Computed values

Crystal	Symmetry	System	Functional	Remark	Result
α-AlF3(01-12) at its sixfold-coordinated site	-	reaction AlCl2* + F* → Al vacancy + AlFCl2(g) at a top Al atom (originally bonded to 6 F), 1.92 nm² cell	rev-vdW-DF2//r²SCAN+rVV10	not checked against measurements; a state may be metastable	desorption energy (E_des) of the etch product 4.07 eV
amorphous ternary oxide containing indium and zinc in a mole ratio of 2 to 1	-	O atom (bonded to 2 In and 2 Zn at 2.00 to 2.23 Å), defect-free, quenched sample 3	HSE06 on r²SCAN geometries	such values missed their lab check; a learned potential made the glass; the sign means little, as η is near 1	C_Q(¹⁷O) -1.29 MHz
Sr-doped tetragonal (P42/nmc) Hf0.25Zr0.75O2 with Sr on 6.25% of cation sites and compensating vacancies on 3.12% of O sites	-	stress-free, one quasi-random Zr23Hf7Sr2O62 cell	DFT-PBEsol	the same calculation in r2SCAN+rVV10 missed its lab check; the tetragonal cell is distorted, and is tetragonal only on average; nearer to cubic than to tetragonal	energy referenced to the polar Pca21 structure -27.3 meV per formula unit
prereaction complex for gas-phase formation of Hf(CH3O)2(NH2)2 and CH3OH from Hf(CH3O)3(NH2) and NH3 by protonolysis	-	singlet	ωB97X-D3(BJ)	-	d(H–O) for the bond formed by the reaction 2.70 Å; Mayer bond order of the H–O bond formed in the reaction 0.00
HfZrO4	Pc	W on Hf's site next to interstitial H, polar orthorhombic phase, Hf and Zr in alternate (001) planes, charge 0, spin 1/2, about C1 symmetry, nucleus: O with 1 W at 2.12 Å, 2 Zr at 2.16 to 2.30 Å and 1 Hf at 2.26 Å, 2.12 Å from the atom with the most spin	PBEsol on HSE06 geometries	the sign means little, as η is near 1	¹⁷O quadrupole coupling constant -1.80 MHz
GaN(10-10) with one OH adsorbed at each top-layer Ga site and one H at each top-layer N site	-	Cl atom (bonded to Ga of the surface; accepting an H bond from O) of reacted SiMe3Cl (split into C3H10OSi (with OH from the slab, with no bond to the surface) and Cl (on Ga)), coverage 1.01 per nm²	PBEsol ΔSCF on r²SCAN+rVV10 geometries	not checked against measurements; other products may be lower	ΔBE(Cl 2p3/2) relative to gas-phase (CH3)3SiCl (Cl bonded to Si) -1.45 eV
pristine β-Ga2O3(010)	-	etch step *OH + *OH → *O + H2O(g) (H2O forming from OH and a neighbouring OH; once the site has reacted with 2 HF), 1.37 nm² cell	r²SCAN+rVV10	not checked against measurements; a better way to the gas may need less; a higher saddle may lie on the way; the initial surface may have a lower form; the saddle covers only a later part of the step; the surface is metastable, as it has a lower form	overall energy barrier (largest increase from any state to a subsequent one, including desorption) 2.88 eV
amorphous ternary oxide containing gallium and zinc in a mole ratio of 5 to 1	-	O atom (of a hydroxyl; neighbours Ga at 1.95 Å (which has 4 O), Ga at 1.99 Å (5 O); H at 0.977 Å; 0.98 Å from the defect) at interstitial H (charge +1; as a hydroxyl; nearest metals Ga at 2.5 Å, Ga at 2.5 Å, Zn at 2.6 Å, Zn at 2.9 Å and Ga at 3.1 Å), 1 eV broadening, energy scale calibrated to ZnO's measured peak	r²SCAN with a full core hole	not checked against measurements; a learned potential made the glass	oxygen K-edge photoabsorption cross section at peak 1 of 3 1.36 Mb; X-ray absorption cross-section σ at the 2nd of 3 O K-edge peaks 1.23 Mb; O K-edge absorption cross section at the 3rd of 3 peaks 1.15 Mb